a shorted capacitor of polar (Pca21) Hf0.5Zr0.5O2 (001) between Ti-ended TiN(111) electrodes, 8 cation planes thick, ordered alloy, rock-salt TiN strained to fit the film, single domain, polarization counted from cubic fluorite, with Si in place of all the outermost cations at its top interface, polarized away from the top interface | r²SCAN+rVV10 (remark: the same calculation in HSE06 missed its lab check; an interface reacted; the film became distorted at an interface) | n-type Schottky barrier with polarisation pointing away from the interface: 1.53 eV | electron barrier height for polarization directed toward the interface: 0.33 eV | Φp (P pointing away from the interface): 3.08 eV | hole SBH at the interface on the head side of the polarization vector: 4.28 eV
a shorted capacitor of wurtzite Al0.67Sc0.33N (0001) on Mo(110) and under Ru(0001), 8 cation planes thick, ordered alloy with zigzag chains of the rarer cation, bcc Mo and hcp Ru strained to fit the film, abrupt single-domain model, polarized toward the top interface | TASK on r²SCAN+rVV10 geometries (remark: the same calculation in HSE06 missed its lab check) | n-type Schottky barrier with polarisation pointing away from the interface: 1.41 eV | electron barrier height for polarization directed toward the interface: 2.00 eV | Φp (P pointing away from the interface): 2.59 eV | hole SBH at the interface on the head side of the polarization vector: 2.00 eV
a shorted capacitor of polar (Pca21) Hf0.5Zr0.5O2 (111) between Ru(0001) electrodes, 6 cation planes thick, ordered alloy, hcp Ru strained to fit the film, abrupt single-domain model, polarization counted from cubic fluorite, with Ge in place of all the outermost cations at its top interface, polarized away from the top interface | PBEsol with a finer k-mesh on r²SCAN+rVV10 geometries (remark: the same calculation in HSE06 missed its lab check) | n-type Schottky barrier with polarisation pointing away from the interface: 2.14 eV | electron barrier height for polarization directed toward the interface: 1.75 eV | Φp (P pointing away from the interface): 1.78 eV | hole SBH at the interface on the head side of the polarization vector: 2.17 eV
orthorhombic (Pca2_1) Hf0.5Zr0.5O2(001) ferroelectric capacitor with Mo(110) electrodes at zero bias, 8 cation planes thick, ordered alloy, bcc Mo strained to fit the film, abrupt single-domain model, polarization counted from cubic fluorite, with Mo in place of all the outermost cations and 1 O added for each outermost cation at its top interface, polarized toward the top interface | spin-polarized r²SCAN+rVV10 on geometries relaxed without spin (remark: the same calculation in HSE06 missed its lab check) | n-type Schottky barrier with polarisation pointing away from the interface: 1.65 eV | electron barrier height for polarization directed toward the interface: 2.37 eV | Φp (P pointing away from the interface): 2.97 eV | hole SBH at the interface on the head side of the polarization vector: 2.26 eV
hexagonal wurtzite Al0.67Sc0.33N(0001) slab between the Ti-terminated (111) surfaces of two TiN electrodes shorted together, 8 cation planes thick, ordered alloy with zigzag chains of the rarer cation, rock-salt TiN strained to fit the film, single domain, with Al in place of the metal of the electrode's first plane at its top interface, polarized away from the top interface | PBEsol on r²SCAN+rVV10 geometries (remark: the same calculation in HSE06 missed its lab check; the electrode is strained by up to 5.6%; an interface reacted) | n-type Schottky barrier with polarisation pointing away from the interface: 0.36 eV | electron barrier height for polarization directed toward the interface: 1.44 eV | Φp (P pointing away from the interface): 2.44 eV | hole SBH at the interface on the head side of the polarization vector: 1.37 eV
orthorhombic (Pca2_1) HfO2(001) ferroelectric capacitor with Mo(110) electrodes at zero bias, 8 cation planes thick, bcc Mo strained to fit the film, abrupt single-domain model, polarization counted from cubic fluorite, with 1/2 O removed for each outermost cation at its top interface, polarized toward the top interface | r²SCAN+rVV10 (remark: the same calculation in HSE06 missed its lab check) | n-type Schottky barrier with polarisation pointing away from the interface: 1.76 eV | electron barrier height for polarization directed toward the interface: 0.99 eV | Φp (P pointing away from the interface): 3.17 eV | hole SBH at the interface on the head side of the polarization vector: 3.95 eV
hexagonal wurtzite AlN(0001) slab between the Ti-terminated (111) surfaces of two TiN electrodes shorted together, 8 cation planes thick, rock-salt TiN strained to fit the film, abrupt single-domain model, with 1/3 N added for each outermost cation at its top interface, polarized toward the top interface | PBEsol on r²SCAN+rVV10 geometries (remark: the same calculation in HSE06 missed its lab check) | n-type Schottky barrier with polarisation pointing away from the interface: 1.81 eV | electron barrier height for polarization directed toward the interface: 2.61 eV | Φp (P pointing away from the interface): 2.44 eV | hole SBH at the interface on the head side of the polarization vector: 1.64 eV
wurtzite GaN(0001) capacitor with short-circuited V(110) electrodes, single domain, 8 cation planes thick, bcc V strained to the film's lattice | spin-polarized r²SCAN+rVV10 on geometries relaxed without spin (remark: the same calculation in HSE06 missed its lab check; an interface reacted; a band edge is near the Fermi level in r2SCAN+rVV10, so carriers may spill into the film; in GaN, electron barriers came out too high and hole barriers too low) | n-type Schottky barrier with polarisation pointing away from the interface: 0.01 eV | electron barrier height for polarization directed toward the interface: 1.20 eV | Φp (P pointing away from the interface): 2.27 eV | hole SBH at the interface on the head side of the polarization vector: 1.09 eV
a shorted capacitor of polar (Pca21) Hf0.5Zr0.5O2 (111) between Rh(111) electrodes, 6 cation planes thick, ordered alloy, fcc Rh strained to fit the film, abrupt single-domain model, polarization counted from cubic fluorite, with 1/2 O removed and 1/2 F added for each outermost cation at its top interface, polarized away from the top interface | HSE06 band edges on the r²SCAN+rVV10 line-up (remark: this method missed its lab check) | n-type Schottky barrier with polarisation pointing away from the interface: 2.17 eV | electron barrier height for polarization directed toward the interface: 2.60 eV | Φp (P pointing away from the interface): 3.54 eV | hole SBH at the interface on the head side of the polarization vector: 3.12 eV
wurtzite Al0.86Sc0.14N(0001) capacitor with short-circuited Al(111) electrodes, 8 cation layers thick, ordered alloy with minority cations in zigzag chains, fcc Al strained to match the film, abrupt interfaces, single domain | LDA on r²SCAN+rVV10 geometries (remark: the same calculation in HSE06 missed its lab check; an electrode reconstructed) | n-type Schottky barrier with polarisation pointing away from the interface: 1.00 eV | electron barrier height for polarization directed toward the interface: 1.21 eV | Φp (P pointing away from the interface): 2.37 eV | hole SBH at the interface on the head side of the polarization vector: 2.16 eV
wurtzite Al0.86B0.14N(0001) capacitor with short-circuited Al(111) electrodes, 8 cation layers thick, ordered alloy with minority cations in zigzag chains, fcc Al strained to match the film, abrupt interfaces, single domain | RPBE on r²SCAN+rVV10 geometries (remark: the same calculation in HSE06 missed its lab check; the electrode is strained by up to 5.2%; an electrode reconstructed) | n-type Schottky barrier with polarisation pointing away from the interface: 2.34 eV | electron barrier height for polarization directed toward the interface: 2.37 eV | Φp (P pointing away from the interface): 2.23 eV | hole SBH at the interface on the head side of the polarization vector: 2.20 eV
a shorted capacitor of tetragonal (P4mm) PbZr0.5Ti0.5O3 (001) between Ir-ended IrAl(001) electrodes, 17 cation planes thick, ending in PbO, ordered alloy, CsCl-type IrAl strained to fit the film, abrupt single-domain model | HSE06 band edges on the r²SCAN+rVV10 line-up (remark: this method missed its lab check; the electrode is strained by up to 5.7%) | n-type Schottky barrier with polarisation pointing away from the interface: 1.40 eV | electron barrier height for polarization directed toward the interface: 1.59 eV | Φp (P pointing away from the interface): 2.12 eV | hole SBH at the interface on the head side of the polarization vector: 1.94 eV
shorted capacitor of polar (Pca21) Hf0.5Zr0.5O2 (001) on Ti-ended TiN(111) and under Ta-ended TaN(111), 8 cation planes thick, ordered alloy, rock-salt TiN and rock-salt TaN strained to fit the film, abrupt single-domain model, polarization counted from cubic fluorite, polarized away from the top interface | spin-polarized r²SCAN+rVV10 on geometries relaxed without spin (remark: the same calculation in HSE06 missed its lab check; an electrode reconstructed; the film became distorted at an interface) | n-type Schottky barrier with polarisation pointing away from the interface: 0.99 eV | electron barrier height for polarization directed toward the interface: 0.35 eV | Φp (P pointing away from the interface): 3.59 eV | hole SBH at the interface on the head side of the polarization vector: 4.23 eV
a shorted capacitor of wurtzite AlN (0001) between Pd(001) electrodes, 8 cation planes thick, fcc Pd strained to fit the film, abrupt single-domain model | PBEsol with a finer k-mesh on r²SCAN+rVV10 geometries (remark: the same calculation in HSE06 missed its lab check) | n-type Schottky barrier with polarisation pointing away from the interface: 3.14 eV | electron barrier height for polarization directed toward the interface: 2.70 eV | Φp (P pointing away from the interface): 1.06 eV | hole SBH at the interface on the head side of the polarization vector: 1.51 eV
orthorhombic (Pca2_1) ZrO2(111) ferroelectric capacitor with Co(0001) electrodes at zero bias, 6 cation monolayers, misfit taken up by straining the hcp Co, atomically abrupt interfaces, no domain walls, polarization referred to the cubic fluorite structure | r²SCAN+rVV10 (remark: the same calculation in HSE06 missed its lab check; an electrode reconstructed) | n-type Schottky barrier with polarisation pointing away from the interface: 1.38 eV | electron barrier height for polarization directed toward the interface: 1.43 eV | Φp (P pointing away from the interface): 2.99 eV | hole SBH at the interface on the head side of the polarization vector: 2.94 eV
a shorted capacitor of wurtzite Zn0.67Mg0.33O (0001) between N-ended HfN(111) electrodes, 8 cation planes thick, ordered alloy with zigzag chains of the rarer cation, rock-salt HfN strained to fit the film, abrupt single-domain model | PBEsol with a finer k-mesh on r²SCAN+rVV10 geometries (remark: the same calculation in HSE06 missed its lab check; an electrode reconstructed; a band edge is near the Fermi level in r2SCAN+rVV10, so carriers may spill into the film) | n-type Schottky barrier with polarisation pointing away from the interface: 0.46 eV | electron barrier height for polarization directed toward the interface: -0.13 eV | Φp (P pointing away from the interface): 1.18 eV | hole SBH at the interface on the head side of the polarization vector: 1.77 eV
shorted capacitor of tetragonal (P4mm) BaTiO3 (001) on SrO-ended SrRuO3(001) and under TiN(001), 17 cation planes thick, ending in TiO2, cubic perovskite SrRuO3 and rock-salt TiN strained to fit the film, abrupt single-domain model, polarized away from the top interface | LDA on r²SCAN+rVV10 geometries (remark: the same calculation in HSE06 missed its lab check; the top electrode is strained by up to 6.1%; sensitive to the k-mesh; sensitive to spin; a band edge is near the Fermi level in r2SCAN+rVV10, so carriers may spill into the film; electrons in the film probably pin an interface's barrier) | n-type Schottky barrier with polarisation pointing away from the interface: 0.01 eV | electron barrier height for polarization directed toward the interface: -0.04 eV | Φp (P pointing away from the interface): 1.77 eV | hole SBH at the interface on the head side of the polarization vector: 1.82 eV
a shorted capacitor of tetragonal (P4mm) PbTiO3 (001) between Co-ended CoAl(001) electrodes, 16 cation planes thick, ending in TiO2 below and PbO above, CsCl-type CoAl strained to fit the film, abrupt single-domain model, polarized away from the top interface | RPBE on r²SCAN+rVV10 geometries (remark: the same calculation in HSE06 missed its lab check; sensitive to spin; carriers spilled into the film in r2SCAN+rVV10, so barriers and fields reflect a pinned band edge, not the interface) | n-type Schottky barrier with polarisation pointing away from the interface: 0.54 eV | electron barrier height for polarization directed toward the interface: -0.36 eV | Φp (P pointing away from the interface): 1.20 eV | hole SBH at the interface on the head side of the polarization vector: 2.10 eV
a shorted capacitor of polar (Pca21) HfO2 (111) between Pd(111) electrodes, 6 cation planes thick, fcc Pd strained to fit the film, abrupt single-domain model, polarization counted from cubic fluorite | TASK on r²SCAN+rVV10 geometries (remark: the same calculation in HSE06 missed its lab check) | n-type Schottky barrier with polarisation pointing away from the interface: 3.21 eV | electron barrier height for polarization directed toward the interface: 3.03 eV | Φp (P pointing away from the interface): 2.60 eV | hole SBH at the interface on the head side of the polarization vector: 2.78 eV
a shorted capacitor of wurtzite Al0.67Sc0.33N (0001) between Pt(111) electrodes, 8 cation planes thick, ordered alloy with zigzag chains of the rarer cation, fcc Pt strained to fit the film, abrupt single-domain model, with Al in place of the metal of the electrode's first plane at its top interface, polarized away from the top interface | PBEsol with a finer k-mesh on r²SCAN+rVV10 geometries (remark: the same calculation in HSE06 missed its lab check; an electrode reconstructed) | n-type Schottky barrier with polarisation pointing away from the interface: 1.80 eV | electron barrier height for polarization directed toward the interface: 1.85 eV | Φp (P pointing away from the interface): 1.04 eV | hole SBH at the interface on the head side of the polarization vector: 1.00 eV
orthorhombic (Pca2_1) HfO2(001) ferroelectric capacitor with W(110) electrodes at zero bias, 8 cation planes thick, bcc W strained to fit the film, abrupt single-domain model, polarization counted from cubic fluorite, with 1 O added for each outermost cation at its top interface, polarized toward the top interface | LDA on r²SCAN+rVV10 geometries (remark: the same calculation in HSE06 missed its lab check) | n-type Schottky barrier with polarisation pointing away from the interface: 1.43 eV | electron barrier height for polarization directed toward the interface: 1.47 eV | Φp (P pointing away from the interface): 2.84 eV | hole SBH at the interface on the head side of the polarization vector: 2.81 eV
wurtzite Al0.67Sc0.33N(0001) capacitor with short-circuited Mo(110) electrodes, 8 cation planes thick, ordered alloy with zigzag chains of the rarer cation, at +2% biaxial strain, bcc Mo strained to fit the film, abrupt single-domain model | TASK on r²SCAN+rVV10 geometries (remark: the same calculation in HSE06 missed its lab check; the electrode is strained by up to 5.7%) | n-type Schottky barrier with polarisation pointing away from the interface: 1.08 eV | electron barrier height for polarization directed toward the interface: 1.36 eV | Φp (P pointing away from the interface): 2.38 eV | hole SBH at the interface on the head side of the polarization vector: 2.10 eV
orthorhombic (Pca2_1) ZrO2(111) ferroelectric capacitor with Ru(0001) electrodes at zero bias, 6 cation planes thick, hcp Ru strained to fit the film, abrupt single-domain model, polarization counted from cubic fluorite, with 1 O added for each outermost cation at its top interface, polarized away from the top interface | r²SCAN+rVV10 (remark: the same calculation in HSE06 missed its lab check) | n-type Schottky barrier with polarisation pointing away from the interface: 2.49 eV | electron barrier height for polarization directed toward the interface: 1.94 eV | Φp (P pointing away from the interface): 1.89 eV | hole SBH at the interface on the head side of the polarization vector: 2.45 eV
FE PbTiO3 (tetragonal, P4mm, (001) orientation) between the O-terminated (110) faces of two IrO2 electrodes shorted together, 11 cation planes thick, ending in PbO, rutile IrO2 strained to fit the film, single domain | TASK on r²SCAN+rVV10 geometries (remark: the same calculation in HSE06 missed its lab check; an electrode reconstructed; an interface reacted) | n-type Schottky barrier with polarisation pointing away from the interface: 1.69 eV | electron barrier height for polarization directed toward the interface: 1.17 eV | Φp (P pointing away from the interface): 0.84 eV | hole SBH at the interface on the head side of the polarization vector: 1.37 eV